Task: estimate the r²SCAN on HSE06 geometries result for the Cu–Zr complex (Cu_i–Zr_Si) in low quartz (SiO2) (charge +2, spin 1/2, about C1 symmetry, nucleus: O with 1 Si at 1.65 Å, 1 Zr at 2.03 Å and 1 Cu at 2.05 Å, 2.05 Å from the atom with the most spin) (remark: in a test radical the isotropic part was over 25% off the all-electron value).
Answer: isotropic part of the ¹⁷O hyperfine tensor -41.8 MHz and A_dip(¹⁷O) (A∥ = A_iso + 2A_dip) -13.7 MHz

Task: estimate the transition-state theory on rev-vdW-DF2//r²SCAN+rVV10 result for the reaction N-H* + Ta(NtBu)(NMe2)3 → N-Ta(NtBu)(NMe2)2* + HNMe2 (first ligand exchange) on β-Si3N4(0001) with 6.0 NH2 and 6.0 NH per nm² (1.50 nm² cell) (remark: r2SCAN+rVV10 missed its lab check on barriers).
Answer: log10 of the first-order rate constant in s⁻¹ for barrier crossing from the adsorbed state at 100 °C 3.5, log10 of the first-order rate constant in s⁻¹ for barrier crossing from the adsorbed state at 200 °C 5.4, log10 of the first-order rate constant in s⁻¹ for barrier crossing from the adsorbed state at 300 °C 6.7 and log10 of the first-order rate constant in s⁻¹ for barrier crossing from the adsorbed state at 400 °C 7.5

Task: estimate the r2SCAN result for a free-standing (110) nanofilm (thickness 2.94 nm) of MoSi2 (space group I4/mmm) (13 atomic layers thick, top surface covered by an ordered oxygen overlayer at 5.6 atoms nm⁻²) (remark: not checked against measurements).
Answer: E_ads per O atom (vs. ½ O2, negative = exothermic, ZPE excluded) -3.21 eV

Q: What does DD-PBE0 on HSE06 geometries give for the Cu–N complex (Cu_i–N_O) in α-Al2O3 (space group R-3c) (q = +3, S = 3/2, approximately C1 symmetry)?
A: The total net spin on aluminum atoms is 0.02 electrons, the total net spin on copper atoms is 0.98 electrons, the total net spin on nitrogen atoms is 1.09 electrons and the total net spin on oxygen atoms is 0.92 electrons.